{"formula": "monoclinic ordered Ba₀.₂₅Sr₀.₇₅PdTe", "sg": "No. 5", "xc": "MGGAC", "remark": "doubtful", "conduction-band effective mass [m0]": 0.88}
{"formula": "orthorhombic CoNi₂Cu₃Al₆", "sg": "No. 65", "case": "neutral Al vacancy (14-fold site), 24-atom simulation cell, with respect to the elemental phases", "xc": "LDA", "remark": "doubtful: it includes the strain energy of another functional's geometry", "defect formation enthalpy ΔH_f [eV]": 2.4}
{"formula": "monoclinic InGa₂AsSb₂", "sg": "No. 8", "xc": "HSEsol", "calculated direct gap E_g,dir [eV]": 0.250}
{"formula": "Co2Pt", "sg": "I4/mmm", "case": "(110) surface, 9.3 Å film", "xc": "BEEF-vdW", "electron work function [eV]": 5.2}
{"formula": "Hf2AlGe4", "sg": "P-4m2", "case": "Mo substituting for Hf, 1 in 8", "xc": "r2SCAN", "DOS near E_F (about ±0.4 eV) [states/eV per atom]": 0.268}
{"formula": "Cs2SnSb2", "sg": "C2/c", "case": "neutral Sb vacancy, 30-atom cell", "xc": "r²SCAN+D3(BJ)", "net μ_spin per cell [μB]": 1, "max. atomic spin moment m_s [μB]": 0.147}
{"formula": "monoclinic BaLaNiBiO₆", "sg": "No. 8", "case": "neutral O vacancy (site 2 of 4), 30-atom simulation cell, with respect to the elemental phases", "xc": "HSE06", "remark": "doubtful: it includes the strain energy of another functional's geometry", "defect formation enthalpy ΔH_f [eV]": 0.2}
{"formula": "cubic Mg₆NiO₈", "sg": "No. 225", "xc": "HSE06", "volume [Å³/atom]": 10}
{"formula": "Au₅Cu₄", "case": "film with its surfaces parallel to the (001) planes, thickness of about 7 Å, with substitution of the outermost Au by Li", "xc": "r2SCAN", "remark": "doubtful", "electron work function [eV]": 3.3}
{"formula": "monoclinic PbCdSe₂", "sg": "No. 12", "case": "substitutional Al impurity at the Pb site (site 1 of 2), 1 out of 12", "xc": "TM", "remark": "doubtful: it includes the strain energy of another functional's geometry", "ΔE_sub [eV]": 0.4}
{"formula": "tetragonal copper aluminum diselenide (CuAlSe₂)", "sg": "No. 84", "xc": "r²SCAN+D3(BJ)-ATM", "calculated widest band gap in the vicinity of the Fermi level [eV]": 2.596, "calculated electronic gap between occupied and empty levels [eV]": 2.596, "observed": "CuAlSe2 (chalcopyrite, I-42d): band gap 2.7 eV (direct)"}
{"formula": "rhombohedral Au₃Sb₂", "sg": "No. 166", "case": "(11-20) surface, 7.9 Å thick", "xc": "LDA", "DOS near E_F (about ±0.2 eV) [states/eV per atom]": 0.546}
{"formula": "rhombohedral La₂PtSe", "sg": "No. 166", "case": "(11-20) surface, 12.4 Å thick", "xc": "PBEsol", "DOS near E_F (about ±0.2 eV) [states/eV per atom]": 0.637}
{"formula": "MnFe2B", "sg": "I-4", "xc": "PBEsol", "volume [Å³/atom]": 9}
{"formula": "monoclinic Rb₂Se₂O₇", "sg": "No. 15", "case": "substitutional N impurity at the O site (site 1 of 4), 1 out of 28", "xc": "r²SCAN+rVV10", "net μ_spin per cell [μB]": 1, "max. atomic spin moment m_s [μB]": 0.691}
{"formula": "tetragonal VRu₃Ge₂", "sg": "No. 123", "case": "(101) surface, 8.5 Å thick", "xc": "r2SCAN", "electron work function [eV]": 4.4}